Formula; Symmetry; System; Theory; Remark; Result; measured
Ti10B5CSi4; Pm, No. 6; uniaxially strained by +0.5% along [100]; DFT (r2SCAN); -; "unit-cell edge length a 5.489 Å; unit cell dimension b 3.126 Å; unit-cell edge length c 15.63 Å; D_calc 4.098 g/cm3; mean nearest-neighbour distance 2.277 Å; smallest first-neighbour distance of carbon 2.104 Å"; -
Na3NiO2; P42/mnm; no spin; mBEEF; doubtful: the average over energy may be far from the value at the Fermi level itself, and can even change the other way; N(E) within ~0.4 eV of E_F 0.925 states/eV per atom; -
SnMg5Se4Te2; P3m1, No. 156; -; hybrid DFT (HSE06); -; heat of formation -1.06 eV/atom; -
AlSe; P6_3mc, No. 186; -; RS-DDH; -; calculated direct band gap 3.152 eV; -
PdAuAl2; P4/mmm; -; PET-MAD-S 1.6 (machine-learned potential); -; "polycrystalline shear modulus in the Voigt-Reuss-Hill approximation 32.06 GPa; E_Hill 89.55 GPa; energy difference ΔE with respect to the P-3m1 phase -87.19 meV per atom; ν_VRH 0.397; longitudinal wave velocity of the polycrystalline aggregate 4.354 km/s; polycrystalline transverse sound velocity 1.803 km/s"; -
In4PSb3; R3m, No. 160; -; DFT (r2SCAN); -; cell volume per atom 32.8 A^3/atom; -
BaMnNiP2; I-4m2, No. 119; -; PBEsol+DMFT; -; "largest paramagnetic-state d-shell local moment at long times 0.603 μ_B; instantaneous d-shell moment (maximum over sites) 2.083 μ_B; ratio of the quasiparticle effective mass to the band mass 1.435"; -
NaHfPO5; C2/c; -; DFT-PBEsol; doubtful: two programs disagree under PBEsol; cell volume per atom 12.7 A^3/atom; -
Rh5Zn4Al; P4/mmm, No. 123; -; PET-OMAD-S (machine-learned potential); -; cell volume per atom 13.1 A^3/atom; -
η-AuSn4; Ccce; +3% uniaxial strain along [010], other dimensions held; WC; -; N(E) within ~0.2 eV of E_F 0.466 states/eV per atom; -
MoReTe4; P-6m2; -; PBEsol+SOC; doubtful: the average over energy may be far from the value at the Fermi level itself, and can even change the other way; N(E) within ~0.2 eV of E_F 0.559 states/eV per atom; -
Y4GeBiSe2; Imma, No. 74; 62% unlike-species pairs, Imma ordering; PET-OMAD-S (machine-learned potential); -; compression modulus 69 GPa; -
FeRu4In5; P4/mmm, No. 123; P = 2.5 GPa; DFT-PBEsol; -; "unit-cell edge length a 3.183 Å; unit-cell edge length c 15.64 Å; D_calc 10.84 g/cm3; mean nearest-neighbour distance 2.731 Å; smallest first-neighbour distance of indium 2.712 Å; longest In bond length in the first coordination shell 3.183 Å"; -
TaMn3Pd12; P4/mmm, No. 123; -; DFT-PBEsol; -; heat of formation -0.29 eV/atom; -
Zr8MnNi; C2/m; -1.5% uniaxial strain along [010]; DFT-PBEsol; -; calculated bandgap 0.00 eV; -
HfMnSe4; C2/m, No. 12; -; r²SCAN+rVV10; -; "D_calc 6.531 g/cm3; mean nearest-neighbour distance 2.548 Å; unit-cell edge length a 13.61 Å; unit cell dimension b 3.666 Å; unit-cell edge length c 6.262 Å; β (conventional cell) 116.6 deg"; -
MgCl2; -; two-dimensional (2D) nanosheet; DFT-PBEsol; -; orientationally averaged effective hole mass (harmonic average) 0.928 m_e; -
C6H18B3Cl6N3Pb3; R3c, No. 161; -; rVV10; -; compression modulus 15 GPa; -
B7NP6; I-4m2, No. 119; ε_biax = -1.5% in the (001) plane; mBJ; -; electron effective mass 0.39 m_e; -
ilmenite-type MgGeO3; -; uniaxially strained by -1.5% along [1-100]; PET-OMAD-S (machine-learned potential); -; "strain energy 1.963 meV per atom; σ_uniaxial (tensile > 0) -4.299 GPa"; -
ZrB12; Fm-3m, No. 225; -; HISS; -; calculated bandgap 0.00 eV; band gap 0 eV (a metal, no gap)
BaCu2Bi4; Cmmm, No. 65; ε_biax = +0.8% in the (010) plane; rev-vdW-DF2; -; "N(E) within ~0.2 eV of E_F 0.530 states/eV per atom; strain energy 0.887 meV per atom; average in-plane stress (σ_xx + σ_yy)/2 (tensile > 0) 0.634 GPa"; -
Mg2SnSe4; I-42m, No. 121; -; SG4; -; cell volume per atom 28.1 A^3/atom; -
NaAc2FeSe6; Fm-3m, No. 225; -; DFT (LDA); -; "N(E) within ~0.2 eV of E_F 0.868 states/eV per atom; spin polarization ratio near the Fermi energy -43.24 %; largest local magnetic moment (spin contribution) 1.825 μ_B"; -